crystal & symmetry & case & functional & remark & result \\
\hline
CdI2-type hafnium(IV) sulfide & - & Cl interstitial defect, growth conditions chosen to minimise the dopant's formation energy, Cl chemical potential -1.43 eV referenced to the element & r2SCAN+rVV10 with HSE06 band edges & a lower state may be missing; the guest may have taken a host atom's site; not converged with the cell's size; not checked against measurements & formation energy E$_{f}$ of the defect with charge +1 for a Fermi level at the top of the valence band 1.16 eV; defect formation enthalpy with the Fermi energy at midgap 2.08 eV \\
rhombohedral barium metatitanate & - & As interstitial defect, Δμ$_{i}$ = 0 for all elements, relative to the elemental phases & HSE & a lower state may be missing; an unsure finite-size correction; not checked against measurements & formation energy E$_{f}$ of the defect with charge +5 for a Fermi level at the top of the valence band -5.07 eV \\
HfO$_{2}$ (hafnium(IV) oxide) & Pca2$_{1}$ & Si interstitial defect, Δμ$_{i}$ = 0 for all elements, relative to the elemental phases & HSE & a lower state may be missing; the guest may have taken a host atom's site; not checked against measurements & formation energy E$_{f}$ of the defect with charge -4 for a Fermi level at the top of the valence band 27.12 eV \\
gallium aluminum nitride GaAl$_{7}$N$_{8}$ & Cm & As atom occupying a N lattice site, ordered alloy, Wyckoff position 2a, neighbors: 3 Al + 1 Ga, mean distance 1.91 Å, optimal growth conditions for incorporation on this site, element-referenced chemical potentials As: -0.9 eV, N: -1.3 eV & r2SCAN with HSE06 band edges & an unsure finite-size correction; not checked against measurements & formation energy E$_{f}$ of the defect with charge +6 for a Fermi level at the top of the valence band 2.53 eV; formation energy E$_{f}$ of the defect with charge +3 for a Fermi level at the top of the valence band 3.23 eV \\
wurtzite beryllium monoxide & P6$_{3}$mc & Mo interstitial defect, Δμ$_{i}$ = 0 for all elements, relative to the elemental phases & HSE & a lower state may be missing; a hybrid suits this metal reservoir poorly; not checked against measurements & formation energy E$_{f}$ of the defect with charge -2 for a Fermi level at the top of the valence band 29.99 eV; formation energy E$_{f}$ of the defect with charge -4 for a Fermi level at the top of the valence band 46.31 eV \\
magnesium aluminium oxide spinel & Fd$\bar{3}$m & B atom occupying an Al lattice site, at the chemical-potential limit giving the lowest formation energy, Δμ(B) = -5.1 eV, Δμ(Al) = -6.71 eV (elemental references) & r2SCAN with HSE06 band edges + a polaron self-interaction correction & not checked against measurements & formation energy E$_{f}$ of the defect with charge +1 for a Fermi level at the top of the valence band 0.83 eV \\
InAl7N8 & Cm & As on N's site, an ordered alloy, on the 2a site with 4 Al neighbours at a mean 1.94 Å, with the pure elements as reservoirs & HSE & an unsure finite-size correction; not checked against measurements & formation energy E$_{f}$ of the defect with charge +6 for a Fermi level at the top of the valence band 1.85 eV \\
alpha-diarsenic tritelluride & C2/m & P atom occupying a Te lattice site, 4i Wyckoff site, 3 As neighbours, mean distance 2.80 Å, most favourable growth conditions, Δμ_P = 0 eV and Δμ_Te = -0.01 eV relative to the elemental phases & r2SCAN+rVV10 with HSE06 band edges + a hydrogenic model with r2SCAN's band mass & not converged with the cell's size; not checked against measurements & formation energy E$_{f}$ of the defect with charge 0 for a Fermi level at the top of the valence band 1.05 eV \\